First-principles data

With B3LYP-D4/C-PCM with no outer waters, we obtain for [Ta(OH)₃(H₂O)₃]2+ (solvent: water) (distorted octahedral, S = 0) a highest harmonic wavenumber of 3826 cm-1. Calculations on [Ga(C₆H₅O₇)(OH)(H₂O)₂]⁻ in aqueous solution (octahedral, singlet, ligand bound by 1 alcohol O and 2 carboxyl O, protonated at carboxyl O; ligand, in any protonation state: citrate) with B3LYP-D4/C-PCM with no outer waters yield a highest harmonic wavenumber of 3818 cm-1. Calculations on [Au(C₃H₄N₂)(OH)(H₂O)₂]2+ (solvent: water) (square planar, singlet, ligand bound by 1 ring N, protonated at ring N; ligand, in any protonation state: pyrazole) with B3LYP-D4/C-PCM with no outer waters yield a highest harmonic wavenumber of 3734 cm-1. Calculations on [In(C₂H₈N₂)(OH)(H₂O)₃]2+ (solvent: water) (octahedral, singlet, ligand bound by 2 amine N; ligand, in any protonation state: ethylenediamine) with B3LYP-D4/C-PCM with no outer waters yield a highest harmonic wavenumber of 3810 cm-1. With B3LYP-D4/C-PCM with no outer waters, we obtain for [FeCl₆]³⁻ in aqueous solution (spin-5/2 octahedral complex) a highest harmonic wavenumber of 243 cm-1. With B3LYP-D4/C-PCM with no outer waters, we obtain for aqueous C4H3O5³⁻ (singlet; ligand, in any protonation state: L-malate) a highest harmonic wavenumber of 3097 cm-1. Calculations on [Cu(C₂F₃O₂)(H₂O)₅]+ in water (octahedral, doublet, ligand bound by 1 carboxyl O; ligand, in any protonation state: trifluoroacetate) with B3LYP-D4/C-PCM with no outer waters yield a highest harmonic wavenumber of 3842 cm-1. Calculations on [SnCl₄]²⁻(aq) (distorted seesaw, singlet) with B3LYP-D4/C-PCM with no outer waters yield a highest harmonic wavenumber of 230 cm-1.